Simulation summary

Sc2PbSnO6 [R-3, #148] / r²SCAN (remark: without LO-TO splitting) / maximum zone-center phonon frequency (no LO-TO splitting): 689 cm-1
ZrPd2In [Fm-3m, #225] / GGA-PBEsol (remark: without LO-TO splitting) / maximum zone-center phonon frequency (no LO-TO splitting): 168 cm-1
HfZr3Cu2 [P4mm] / r²SCAN (remark: without LO-TO splitting) / maximum zone-center phonon frequency (no LO-TO splitting): 212 cm-1
Ca2Pd4SiGeSb2 [Amm2, #38], at the lattice parameters of Ca2Pd4SiGeAs2 / GGA-PBEsol (remark: without LO-TO splitting) / maximum zone-center phonon frequency (no LO-TO splitting): 396 cm-1
MnZrF6 [R-3, #148], at the lattice parameters of MnVF6 / r²SCAN (remark: without LO-TO splitting) / maximum zone-center phonon frequency (no LO-TO splitting): 621 cm-1
Ga2Ge [C2/m] / PET-OMAD-S (machine-learned potential) (remark: without LO-TO splitting) / maximum zone-center phonon frequency (no LO-TO splitting): 135 cm-1
Cd4ZnS4Se [R3m, #160] / Stillinger-Weber (force field) (remark: without LO-TO splitting) / maximum zone-center phonon frequency (no LO-TO splitting): 423 cm-1
TlPbTeCl [R3m, #160] / PET-OMAD-S (machine-learned potential) (remark: without LO-TO splitting) / maximum zone-center phonon frequency (no LO-TO splitting): 130 cm-1